When the band of the symmetric B-Cl stretch of Cl bonded to B (mixed with the Si-B stretch of B bonded to two Cl and Si; the higher in wavenumber of 2 such; one mode per cell) at the reacting site after the step BCl3(g) → BCl2* + Cl* (at two bonded surface atoms (bare Si and bare Si)) on H-terminated Si(110) (apart from the reaction site) (1.3 nm² cell) is calculated with r2SCAN+rVV10 (remark: the product may have lower forms), the harmonic vibrational wavenumber ν̃ is 839 cm-1 and the ω$_{harm}$ (D in place of H) is 839 cm-1.

When the band of the rock of CH2 bonded to C and Si (mixed with the rock of CH2 bonded to two C; one mode per cell) at the reacting site after the step N-H* + Si(nPr)(OMe)3 → N-Si(nPr)(OMe)2* + MeOH on β-Si3N4(0001) with 6.0 NH2 and 6.0 NH per nm² (1.5 nm² cell) is calculated with rev-vdW-DF2 (remark: such values missed their lab check in r2SCAN+rVV10; the product may have lower forms), the harmonic vibrational wavenumber ν̃ is 668 cm-1.

When a N-on-O substitution complexed with an Al-on-Y substitution in bixbyite Y$_2$O$_3$ (charge +2, C1 symmetry, local vibrational mode: the 5th highest of 5) is calculated with r2SCAN meta-GGA (remark: its lab check passed, but had no case like this; may lie within the host's longitudinal optical band), the ω$_{harm}$ is 642 cm-1, the harmonic vibrational frequency with the defect's ¹⁴N replaced by ¹⁵N is 639 cm-1 and the harmonic vibrational frequency with ¹⁸O substituted for ¹⁶O at an O site 1.81 Å from the defect Al atom is 627 cm-1.

When Mg on Si's site next to Si on C's site in 4H-SiC (space group P63mc) (4H polytype, charge -1, C3v symmetry, local vibrational mode: the 3rd highest of 4, 2-fold degenerate, in a phonon gap) is calculated with r2SCAN meta-GGA (remark: its lab check passed, but had no case like this), the ω$_{harm}$ is 682 cm-1 and the ω$_{harm}$ (²⁶Mg substituted for ²⁴Mg at the defect Mg) is 679 cm-1.

We ran GGA-PBEsol on the band of the skeletal bend at CH bonded to two C and two Ta (mixed with the symmetric Ta-C stretch of CH bonded to two C and two Ta; the lower in wavenumber of 2 such; 2 modes per cell) at the reacting site after the step RuCp2 → Ru(C5H5)* + C5H5* on bare Ta(110) (1.2 nm² cell) (remark: such values missed their lab check in r2SCAN+rVV10; the product may have lower forms) and found that its intensity-weighted centroid of the harmonic frequencies is 519 cm-1.

We ran HSE06 at r2SCAN's lattice on Be on Ga's site next to a vacancy of As in zinc-blende GaAs (space group F-43m) (charge +2, C3v symmetry, local vibrational mode: the 2nd highest of 2) and found that its harmonic wavenumber for a supercell of 64 lattice sites with single-k-point sampling is 328 cm-1.

We ran GGA-PBEsol on the band of the umbrella of CH3 bonded to three Ru (one mode per cell) at the reacting site after the step InMe3 → InMe2* + Me* on bare Ru(0001) surface (1.0 nm² cell) (remark: such values missed their lab check in r2SCAN+rVV10; the product may have lower forms) and found that its harmonic vibrational wavenumber ν̃ is 1141 cm-1.

We ran GGA-PBEsol on the band of the bend of OH bonded to Si (mixed with the rock of CH3 bonded to Si; the lower in wavenumber of 2 such; one mode per cell) at the reacting site after the step O-H* + SiMe3(NMe2) → O-SiMe3* + HNMe2 on α-quartz SiO$_2$(0001) with 9.7 geminal silanols per nm² (1.4 nm² cell) (remark: such values missed their lab check in r2SCAN+rVV10; the product may have lower forms) and found that its harmonic vibrational wavenumber ν̃ is 833 cm-1.

We ran rev-vdW-DF2 on the band of the rock of CH3 bonded to C (the 3rd highest in wavenumber of 3 such; 4 modes per cell) at the reacting site before the step ZnEt* → Zn* + Et* (earlier: ZnEt2 dissociates at its bond to Et) on bare Ir(111) (1.0 nm² cell) (remark: such values missed their lab check in r2SCAN+rVV10) and found that its intensity-weighted centroid of the harmonic frequencies is 916 cm-1.

We ran HSE06 at r2SCAN's lattice on a H interstitial defect complexed with an Al-on-La substitution in hexagonal La$_2$O$_3$ (space group P-3m1) (charge +1, C1 but nearly Cs symmetry, local vibrational mode: the 3rd highest of 7, shared by the defect's Al and H) (remark: its lab check passed, but had no case like this) and found that its ω$_{harm}$ is 686 cm-1.

We ran r2SCAN+rVV10 on the band of the bend of OH bonded to two Hf (the 3rd highest in wavenumber of 5 such; one mode per cell) at the reacting site before the step O-HfCl3* + H2O → O-HfCl2(OH)* + HCl (earlier: HfCl4 binds at O-H and loses Cl as HCl) on a-HfO$_2$ with 6.7 surface OH sites per nm² (1.2 nm² cell) (remark: such values missed their lab check in r2SCAN+rVV10; one small patch, and a learned potential made the glass) and found that its harmonic vibrational wavenumber ν̃ is 881 cm-1 and its ω$_{harm}$ (D in place of H) is 676 cm-1.

We ran HSE06 at r2SCAN's lattice on a vacant O site complexed with a N-on-O substitution in wurtzite ZnO (space group P6$_3$mc) (charge +1, Cs symmetry, local vibrational mode: the 2nd highest of 3 found about its light atoms) (remark: its lab check passed, but had no case like this; may lie within the host's longitudinal optical band) and found that its ω$_{harm}$ is 621 cm-1.